| Crystal | Space group | Theory | Volume [A^3/atom] |
|---|---|---|---|
| TlBi2O6 | P-31m, #162 | r²SCAN | 14.6 |